| Formula | Space group | Theory | Remark | Result |
|---|---|---|---|---|
| ZrSn3S8 | No. 166 | GAM | - | hole effective mass (harmonic mean over directions) 1.121 mₑ |
| Cu3Y3SeS5 | No. 157 | optB88-vdW | - | hole effective mass (harmonic mean over directions) 0.320 mₑ |
| MgCdHgTe3 | No. 8 | DFT (PBEsol) | - | hole effective mass (harmonic mean over directions) 0.166 mₑ; Voigt–Reuss–Hill shear modulus 13.07 GPa; Hill Young's modulus E_H 35.31 GPa; Voigt-Reuss-Hill Poisson ratio ν_VRH 0.351; polycrystalline P-wave velocity 3.115 km s⁻¹ |
| Sc2H2FBr3 | No. 156 | rVV10 | - | hole effective mass (harmonic mean over directions) 1.466 mₑ; Voigt–Reuss–Hill shear modulus 19.39 GPa; Hill Young's modulus E_H 49.94 GPa; C11 126.2 GPa; C12 45.43 GPa |
| CuInSO | No. 12 | AM05 | doubtful | hole effective mass (harmonic mean over directions) 0.938 mₑ |
| K2GaScO4 | No. 10 | DFT (PBEsol) | doubtful | hole effective mass (harmonic mean over directions) 1.028 mₑ |
| Al3InO4Cl4 | No. 42 | rVV10 | doubtful | hole effective mass (harmonic mean over directions) 2.243 mₑ |
| Pb2Bi2STe4 | No. 160 | r2SCAN+rVV10 | - | hole effective mass (harmonic mean over directions) 0.766 mₑ |
| Ag2CaSnCl6 | No. 146 | revTPSS | doubtful | hole effective mass (harmonic mean over directions) 1.657 mₑ |
| Cd3ZnS3Se | Pm | r2SCAN meta-GGA | - | hole effective mass (harmonic mean over directions) 0.401 mₑ |
| NaIn2Cl3 | No. 71 | r2SCAN+rVV10 | - | hole effective mass (harmonic mean over directions) 0.571 mₑ |
| Rb4GaBr5 | No. 79 | TASK | doubtful | hole effective mass (harmonic mean over directions) 2.438 mₑ |
| PbCdTe2 | No. 26 | DFT-LDA | - | hole effective mass (harmonic mean over directions) 0.423 mₑ |
| Al3As2Sb | No. 119 | TASK | - | hole effective mass (harmonic mean over directions) 0.278 mₑ |
| CsKSe | F-43m | DFT (PBEsol) | - | hole effective mass (harmonic mean over directions) 2.057 mₑ; Voigt–Reuss–Hill shear modulus 5.24 GPa; Hill Young's modulus E_H 14.12 GPa; C11 25.97 GPa; C12 10.13 GPa |
| Na2YScS4 | P-3m1 | MS-PBEl | doubtful | hole effective mass (harmonic mean over directions) 0.606 mₑ |
| BeCd3Se2Te2 | No. 35 | DFT (PBEsol) | - | hole effective mass (harmonic mean over directions) 0.548 mₑ; Voigt–Reuss–Hill shear modulus 18.90 GPa; Hill Young's modulus E_H 50.41 GPa; Voigt-Reuss-Hill Poisson ratio ν_VRH 0.334; polycrystalline P-wave velocity 3.649 km s⁻¹ |
| InGaAlAs3 | No. 8 | DFT-LDA | - | hole effective mass (harmonic mean over directions) 0.097 mₑ |
| KLaSrF6 | No. 143 | HSE06 hybrid DFT | doubtful | hole effective mass (harmonic mean over directions) 2.152 mₑ |
| Sr4SeS5 | No. 8 | r2SCAN+D3(BJ)-ATM | - | hole effective mass (harmonic mean over directions) 0.570 mₑ |
| LaAlCl6 | No. 225 | PBEsol+SOC | doubtful | hole effective mass (harmonic mean over directions) 1.803 mₑ |
| Ca6Al3GaAs8 | No. 1 | DFT (PBEsol) | - | hole effective mass (harmonic mean over directions) 0.231 mₑ; Voigt–Reuss–Hill shear modulus 31.36 GPa; Hill Young's modulus E_H 78.50 GPa; highest zone-center phonon frequency of the computed cell 362.6 cm^-1; mixing energy relative to Ca3Al2As4 and Ca3Ga2As4 in the C2/c structure 0.093 meV per atom; Voigt-Reuss-Hill Poisson ratio ν_VRH 0.252 |
| KMgTlF4 | No. 107 | optB88-vdW | - | hole effective mass (harmonic mean over directions) 1.145 mₑ |
| Ba2CuAgO8 | No. 1 | MS0 | doubtful | hole effective mass (harmonic mean over directions) 2.710 mₑ |